Relaxed structures from a DFT study of As on Al's site at the As core of the 90° Shockley partial in AlAs (F-43m)

They can include metastable forms and reference structures, such as a clean host or a free molecule. Learned potentials proposed many of the starting structures, and made any amorphous part.

The defect in the dipole's cell (Al287As289), relaxed in r2SCAN:
576
Lattice="19.6482 -19.728 0.0167 22.0094 19.728 -0.0284 0 0 16.0645" pbc="T T T"
As 20.429 -16.853 0.014
Al 22.731 -16.023 0.015
As 15.675 -13.561 0.013
As 22.632 -13.56 0.008
Al 18.004 -12.735 0.013
As 10.991 -10.265 0.021
As 17.979 -10.271 0.008
Al 20.303 -9.45 0.006
As 20.345 -6.987 0.004
As 27.238 -6.998 0.002
Al 22.665 -6.16 0
Al 29.547 -6.208 0.027
Al 8.612 -6.121 0.017
As 36.27 -3.803 0.004
As 8.518 -3.666 0.019
As 29.633 -3.737 0.029
Al 3.813 -2.861 0.013
Al 18.216 -2.87 -0.003
Al 1.096 0.418 0.019
Al 7.929 0.403 0.039
As 35.451 2.825 0.024
As 21.199 2.875 -0.011
Al 37.784 3.702 -0.004
Al 16.688 3.753 -0.005
As 30.659 6.108 0.015
As 16.755 6.194 0.004
As 23.637 6.174 -0.007
Al 19.05 6.999 -0.002
Al 25.966 6.992 -0.004
Al 32.993 6.974 0.004
As 12.153 9.417 -0.012
As 19.068 9.451 0.007
As 26.001 9.455 -0.003
Al 14.456 10.208 0.024
Al 21.366 10.283 -0.003
Al 28.327 10.284 0.007
As 21.323 12.743 -0.002
As 28.3 12.749 -0.006
Al 16.716 13.474 0.003
Al 23.63 13.57 -0.009
As 23.51 16.028 -0.018
Al 18.875 16.832 -0.011
As 3.432 -0.415 0.074
Al 30.635 3.618 0.066
As 14.428 12.654 0.07
Al 13.976 0.613 0.249
Al 31.952 -2.992 0.319
As 32.653 -0.656 0.951
Al 11.651 0.604 1.359
As 12.26 -3.575 1.858
As 34.912 -0.685 1.936
As 28.889 -0.472 1.928
Al 24.386 0.427 1.921
As 10.968 2.93 1.92
As 16.97 -16.848 2.02
Al 19.285 -16.016 2.022
As 19.172 -13.559 2.017
As 26.063 -13.527 1.99
Al 14.478 -12.759 2.023
Al 21.485 -12.737 2.015
As 14.477 -10.277 2.014
As 21.453 -10.278 2.011
As 28.336 -10.281 1.996
Al 30.651 -9.532 2.01
Al 9.83 -9.395 2.032
Al 16.815 -9.446 2.017
Al 23.76 -9.449 2.01
As 30.648 -7.098 2.017
As 16.859 -6.977 2.02
As 23.793 -6.991 2.007
As 9.842 -6.903 2.023
Al 19.198 -6.16 2.013
Al 26.103 -6.184 2.005
Al 12.194 -6.058 1.952
As 5.029 -3.667 2.029
As 19.337 -3.697 2.015
As 26.203 -3.721 1.998
Al 21.677 -2.86 1.998
Al 28.509 -2.928 2.015
Al 14.704 -2.817 1.984
As 22.033 -0.41 1.977
Al 17.546 0.406 2.027
Al 39.313 0.425 1.979
As 4.223 2.87 2.002
As 17.769 2.867 2.003
As 24.699 2.878 1.98
Al 34.185 3.582 2.033
Al 20.07 3.704 2.002
Al 27.064 3.682 1.988
Al 6.488 3.753 1.964
Al 13.234 3.79 1.969
As 34.15 6.082 2.006
As 13.295 6.226 2.004
As 20.179 6.163 2.006
As 27.145 6.151 1.996
Al 8.713 7.006 1.956
Al 15.603 6.981 2.012
Al 22.486 7.001 2.002
Al 29.491 6.961 2.032
As 15.612 9.425 2.03
As 29.517 9.448 2.012
As 22.521 9.463 2.006
Al 17.907 10.246 2.016
Al 24.838 10.294 2.003
As 17.868 12.7 2.022
As 24.809 12.758 2.002
Al 20.155 13.546 2.008
Al 27.131 13.598 2.004
As 20.034 16.005 1.997
Al 22.322 16.849 1.989
As 21.984 19.304 1.988
Al 32.95 -6.352 2.139
Al 35.204 -3.112 2.082
Al 7.356 -2.789 2.061
As 15.272 -0.423 2.061
Al 4.641 0.424 2.057
As 31.76 2.768 2.124
As 7.02 -0.342 2.18
As 32.939 -3.931 2.303
Al 31.13 0.375 2.513
As 11.794 -0.388 3.675
Al 11.203 -2.758 3.928
Al 27.718 0.412 3.878
Al 9.864 3.779 3.949
As 20.438 -16.852 4.029
Al 22.741 -16.025 4.03
As 15.68 -13.563 4.025
As 22.629 -13.568 4.022
Al 18.008 -12.737 4.024
Al 24.928 -12.745 4.015
As 10.992 -10.27 4.033
As 17.982 -10.276 4.02
As 24.886 -10.292 4.015
Al 20.305 -9.455 4.018
Al 27.19 -9.497 4.007
Al 13.318 -9.397 4.014
As 27.19 -7.056 4.013
As 20.347 -6.994 4.015
As 13.34 -6.908 3.993
Al 29.505 -6.34 4.021
Al 22.662 -6.163 4.012
Al 15.7 -6.121 4.025
Al 8.684 -6.002 4.033
As 29.503 -3.918 4.003
As 15.805 -3.655 4.034
As 22.791 -3.703 4.005
As 8.714 -3.487 4.04
Al 3.791 -2.87 4.028
Al 18.189 -2.853 4.018
Al 25.108 -2.878 3.999
As 3.439 -0.419 4.02
As 25.412 -0.421 3.964
As 38.176 -0.43 3.969
Al 1.119 0.422 4.006
Al 14.092 0.389 4.036
Al 20.919 0.421 4.014
Al 35.824 0.411 3.975
As 28.215 2.841 4.017
As 14.324 2.861 3.962
As 21.211 2.875 4.004
As 35.459 2.852 4.017
As 7.562 3.012 3.998
Al 16.622 3.682 4.002
Al 23.537 3.713 3.99
Al 37.796 3.704 3.996
As 16.722 6.141 4.018
As 9.856 6.225 3.959
As 23.649 6.177 4.002
Al 12.154 7.006 4.007
Al 19.024 6.968 4.013
Al 25.977 7.007 4
Al 32.991 6.968 4.015
As 12.15 9.443 4.017
As 19.054 9.425 4.02
As 26.023 9.479 4.006
Al 21.353 10.268 4.015
Al 28.354 10.326 4.011
As 21.314 12.729 4.015
As 28.36 12.813 4.005
Al 23.62 13.56 4.008
As 23.496 16.018 4
Al 18.904 16.84 4.015
As 36.325 -3.82 4.105
As 18.58 -0.411 4.073
Al 30.623 3.631 4.115
As 30.649 6.114 4.066
Al 14.469 10.181 4.055
As 14.462 12.611 4.108
Al 16.737 13.461 4.059
Al 31.719 -3.048 4.259
Al 8.042 0.612 4.273
As 31.18 -0.636 4.822
Al 10.365 0.6 5.382
As 28.861 -0.621 5.779
As 10.978 2.933 5.936
As 16.96 -16.851 6.036
Al 19.28 -16.023 6.038
As 19.167 -13.564 6.035
As 26.061 -13.526 6.038
Al 14.515 -12.717 6.031
Al 21.481 -12.744 6.032
As 21.444 -10.285 6.029
As 28.338 -10.28 6.017
As 14.494 -10.248 6.019
Al 23.751 -9.46 6.021
Al 30.649 -9.511 6.042
Al 9.829 -9.394 6.038
Al 16.829 -9.437 6.027
As 16.871 -6.976 6.02
As 23.775 -7.006 6.022
As 9.842 -6.904 6.037
Al 19.206 -6.16 6.022
Al 26.085 -6.218 6.021
Al 12.192 -6.057 6.021
As 26.158 -3.765 6.016
As 5.005 -3.696 6.028
As 19.341 -3.703 6.016
As 12.251 -3.57 6.022
Al 28.466 -3.041 5.997
Al 21.677 -2.866 6.014
Al 7.32 -2.805 6.032
As 34.826 -0.492 5.968
As 22.033 -0.418 6.015
Al 24.344 0.443 5.981
Al 39.334 0.424 5.974
As 4.213 2.875 6.029
As 17.745 2.863 6.016
As 24.676 2.891 6.005
Al 13.266 3.719 5.98
Al 20.059 3.692 6.009
Al 27.026 3.714 5.995
Al 34.281 3.703 6.047
Al 6.488 3.752 6.032
As 13.29 6.171 6.001
As 20.172 6.155 6.019
As 27.13 6.177 6.014
As 34.198 6.167 6.023
Al 8.716 7.001 5.979
Al 15.595 6.955 6.032
Al 22.483 6.99 6.011
Al 29.471 6.998 6.042
As 22.517 9.453 6.02
As 29.509 9.475 6.026
Al 17.913 10.219 6.038
Al 24.834 10.281 6.015
As 24.799 12.743 6.014
Al 20.166 13.545 6.029
Al 27.119 13.577 6.008
As 20.054 16.008 6.025
Al 22.338 16.855 6.016
As 22.026 19.315 5.997
As 30.644 -7.071 6.05
Al 32.947 -6.312 6.112
Al 35.135 -2.959 6.059
Al 14.666 -2.794 6.061
As 6.744 -0.408 6.106
Al 4.47 0.413 6.069
Al 17.379 0.416 6.067
As 31.949 2.838 6.14
As 15.615 9.4 6.06
As 17.89 12.666 6.053
As 32.915 -3.87 6.195
As 14.994 -0.349 6.183
Al 32.607 0.458 6.469
As 10.22 -0.405 7.682
Al 10.838 -2.783 7.937
As 25.526 -0.415 7.936
Al 27.892 0.431 7.872
Al 35.96 0.397 7.924
Al 22.733 -16.023 8.05
As 15.68 -13.554 8.044
As 22.632 -13.561 8.041
Al 18.009 -12.731 8.044
Al 24.922 -12.702 8.032
As 17.979 -10.268 8.04
As 24.897 -10.252 8.031
Al 27.209 -9.461 8.024
Al 13.327 -9.421 8.031
Al 20.303 -9.45 8.037
As 20.342 -6.987 8.036
As 27.23 -7.005 8.031
As 13.369 -6.949 8.008
Al 22.661 -6.162 8.031
Al 8.612 -6.119 8.049
Al 15.721 -6.146 8.031
As 29.604 -3.756 8.042
As 36.284 -3.804 8.048
As 15.854 -3.69 8.026
As 22.791 -3.698 8.027
Al 18.215 -2.87 8.03
Al 25.11 -2.865 8.014
As 18.583 -0.428 8.022
As 38.264 -0.435 7.999
Al 20.899 0.423 8.006
As 35.474 2.835 8.043
As 7.626 2.878 8.013
As 21.195 2.874 8.02
As 28.233 2.869 7.979
As 14.404 3.011 8.015
Al 23.52 3.716 8.012
Al 37.801 3.712 8.025
Al 9.882 3.763 7.951
Al 16.689 3.75 8.03
As 30.647 6.135 8.046
As 9.853 6.207 7.982
As 16.757 6.191 8.043
As 23.634 6.175 8.024
Al 12.16 6.975 8.01
Al 19.052 6.995 8.035
Al 25.961 6.997 8.023
Al 32.987 6.984 8.027
As 12.155 9.416 8.021
As 19.071 9.445 8.05
As 25.999 9.459 8.027
Al 21.369 10.28 8.033
Al 28.324 10.293 8.033
As 21.327 12.74 8.039
As 28.298 12.755 8.024
Al 16.723 13.474 8.044
Al 23.633 13.568 8.029
As 23.515 16.027 8.026
Al 18.888 16.828 8.028
As 20.432 -16.853 8.05
As 10.99 -10.257 8.051
Al 29.54 -6.225 8.051
As 8.518 -3.664 8.052
Al 3.816 -2.861 8.051
As 3.438 -0.415 8.117
Al 1.104 0.419 8.069
Al 7.928 0.403 8.073
Al 30.625 3.656 8.077
Al 14.459 10.204 8.062
As 14.434 12.651 8.108
Al 31.919 -3.035 8.252
Al 13.978 0.612 8.282
As 32.478 -0.623 8.738
Al 11.652 0.604 9.392
As 34.753 -0.617 9.811
As 12.261 -3.573 9.891
As 28.801 -0.466 9.921
As 26.064 -13.526 10.023
Al 21.486 -12.736 10.047
As 14.477 -10.273 10.046
As 21.452 -10.277 10.043
As 28.337 -10.28 10.028
Al 30.652 -9.531 10.041
Al 16.816 -9.445 10.049
Al 23.76 -9.45 10.042
As 30.643 -7.095 10.046
As 23.79 -6.992 10.038
Al 19.198 -6.16 10.046
Al 26.099 -6.186 10.034
Al 12.195 -6.056 9.985
As 19.335 -3.697 10.049
As 26.194 -3.722 10.024
Al 21.674 -2.861 10.034
Al 28.498 -2.933 10.033
Al 14.706 -2.816 10.017
As 22.017 -0.41 10.014
Al 24.361 0.431 9.957
Al 39.299 0.431 10.032
As 4.225 2.87 10.037
As 10.969 2.93 9.953
As 17.771 2.865 10.038
As 24.688 2.881 10.01
Al 34.192 3.603 10.038
Al 20.071 3.701 10.037
Al 27.047 3.692 10.006
Al 6.489 3.754 9.998
Al 13.235 3.791 10.002
As 34.147 6.095 10.028
As 13.296 6.228 10.037
As 20.182 6.159 10.042
As 27.138 6.161 10.026
Al 8.714 7.007 9.989
Al 15.604 6.983 10.048
Al 22.488 6.999 10.036
As 22.525 9.461 10.042
As 29.512 9.468 10.041
Al 24.84 10.293 10.038
As 24.813 12.756 10.038
Al 20.155 13.548 10.046
Al 27.133 13.598 10.039
As 20.031 16.008 10.043
Al 22.32 16.851 10.031
As 21.973 19.305 10.036
As 16.975 -16.843 10.055
Al 19.291 -16.014 10.058
As 19.173 -13.557 10.05
Al 14.48 -12.754 10.051
Al 9.83 -9.39 10.063
As 16.859 -6.976 10.052
As 9.844 -6.899 10.055
As 5.033 -3.667 10.066
Al 35.15 -3.05 10.064
Al 7.359 -2.789 10.095
As 15.274 -0.422 10.095
Al 4.646 0.425 10.096
Al 17.549 0.405 10.062
As 31.75 2.814 10.124
Al 29.477 6.989 10.052
As 15.611 9.429 10.07
Al 17.907 10.25 10.055
As 17.865 12.706 10.065
Al 32.936 -6.325 10.155
As 7.024 -0.341 10.215
As 32.898 -3.888 10.285
Al 31.025 0.459 10.355
As 11.796 -0.388 11.708
Al 27.695 0.423 11.901
Al 35.684 0.429 11.943
Al 24.928 -12.743 12.047
As 24.886 -10.29 12.047
Al 27.189 -9.496 12.039
Al 13.319 -9.395 12.046
As 27.187 -7.054 12.044
As 20.348 -6.994 12.048
As 13.34 -6.906 12.026
Al 22.664 -6.162 12.045
As 29.492 -3.917 12.028
As 22.795 -3.702 12.04
Al 25.114 -2.878 12.034
Al 11.205 -2.758 11.961
As 25.399 -0.42 11.996
As 38.071 -0.422 11.987
Al 1.117 0.424 12.043
As 14.325 2.862 11.995
As 21.212 2.873 12.04
As 28.196 2.85 12.034
As 35.445 2.87 12.03
As 7.564 3.013 12.031
Al 16.623 3.682 12.036
Al 23.538 3.712 12.027
Al 37.796 3.705 12.023
Al 9.866 3.781 11.982
As 9.857 6.228 11.992
As 23.651 6.176 12.038
Al 12.155 7.012 12.04
Al 19.025 6.968 12.046
Al 25.978 7.007 12.036
Al 32.993 6.972 12.044
As 12.149 9.45 12.05
As 26.025 9.478 12.042
Al 21.355 10.268 12.049
Al 28.354 10.328 12.048
As 21.316 12.729 12.05
As 28.362 12.813 12.041
Al 23.621 13.56 12.043
As 23.496 16.018 12.036
Al 18.867 16.853 12.041
As 20.44 -16.85 12.064
Al 22.743 -16.023 12.064
As 15.675 -13.562 12.056
As 22.629 -13.567 12.056
Al 18.006 -12.737 12.056
As 10.993 -10.267 12.064
As 17.981 -10.276 12.053
Al 20.305 -9.455 12.051
Al 29.501 -6.341 12.053
Al 15.701 -6.121 12.058
Al 8.687 -6.002 12.068
As 36.265 -3.763 12.108
As 15.806 -3.655 12.067
As 8.716 -3.488 12.074
Al 3.792 -2.87 12.063
Al 18.19 -2.853 12.054
As 3.438 -0.419 12.056
As 18.582 -0.412 12.111
Al 14.093 0.389 12.069
Al 20.921 0.42 12.057
Al 30.581 3.677 12.093
As 16.724 6.141 12.051
As 30.64 6.149 12.081
As 19.056 9.425 12.054
Al 14.461 10.207 12.085
As 14.44 12.647 12.135
Al 16.713 13.5 12.079
Al 31.712 -3.061 12.274
Al 8.046 0.614 12.307
As 31.147 -0.621 12.605
Al 10.368 0.602 13.416
As 28.906 -0.611 13.763
As 28.338 -10.277 14.049
As 26.181 -3.756 14.05
Al 28.496 -3.035 14.04
Al 21.684 -2.866 14.05
As 34.741 -0.449 14.021
Al 24.364 0.44 14.029
Al 39.284 0.426 13.989
As 10.979 2.935 13.969
As 17.746 2.863 14.049
As 24.681 2.889 14.042
Al 13.267 3.722 14.012
Al 20.061 3.692 14.044
Al 27.03 3.711 14.032
As 13.29 6.175 14.033
As 27.134 6.173 14.05
Al 8.716 7.004 14.012
Al 22.485 6.99 14.046
Al 24.836 10.279 14.049
As 24.801 12.741 14.047
Al 27.121 13.575 14.043
As 20.033 16.017 14.044
Al 22.323 16.859 14.04
As 21.989 19.317 14.016
As 16.949 -16.848 14.067
Al 19.274 -16.023 14.069
As 19.164 -13.563 14.067
As 26.062 -13.524 14.07
Al 14.515 -12.716 14.065
Al 21.48 -12.743 14.065
As 21.446 -10.283 14.061
As 14.494 -10.247 14.051
Al 23.754 -9.457 14.054
Al 30.647 -9.505 14.076
Al 9.831 -9.398 14.073
Al 16.83 -9.437 14.06
As 30.637 -7.063 14.086
As 16.873 -6.976 14.053
As 23.782 -7.001 14.056
As 9.843 -6.907 14.071
Al 19.208 -6.16 14.056
Al 26.093 -6.211 14.056
Al 12.192 -6.058 14.055
As 5.007 -3.698 14.061
As 19.346 -3.703 14.05
As 12.252 -3.571 14.056
Al 35.083 -2.955 14.097
Al 7.322 -2.806 14.064
Al 14.666 -2.794 14.094
As 6.747 -0.408 14.137
As 22.047 -0.418 14.055
Al 4.474 0.415 14.1
Al 17.379 0.416 14.102
As 4.216 2.876 14.061
As 31.928 2.923 14.084
Al 34.291 3.702 14.072
Al 6.489 3.754 14.064
As 20.174 6.154 14.052
As 34.198 6.167 14.055
Al 15.593 6.964 14.06
Al 29.474 6.992 14.084
As 15.61 9.411 14.083
As 22.519 9.452 14.053
As 29.512 9.469 14.062
Al 17.907 10.232 14.062
As 17.876 12.684 14.067
Al 20.156 13.552 14.055
Al 32.931 -6.284 14.151
As 14.994 -0.349 14.217
As 32.863 -3.832 14.259
As 32.392 0.406 14.494
As 10.22 -0.406 15.714
Al 27.971 0.42 15.935
As 13.369 -6.952 16.041
Al 25.128 -2.865 16.05
Al 10.838 -2.784 15.969
As 25.583 -0.418 15.971
As 38.23 -0.433 16.014
Al 20.905 0.423 16.041
Al 35.904 0.383 16.03
As 7.626 2.878 16.045
As 28.245 2.861 16.014
As 14.404 3.011 16.046
Al 23.526 3.715 16.049
Al 9.882 3.764 15.983
As 9.853 6.208 16.014
Al 12.159 6.977 16.042
Al 24.923 -12.7 16.064
As 24.9 -10.249 16.064
Al 27.212 -9.455 16.057
Al 13.327 -9.424 16.065
Al 15.721 -6.147 16.064
As 15.855 -3.691 16.058
As 22.803 -3.696 16.059
As 18.587 -0.428 16.055
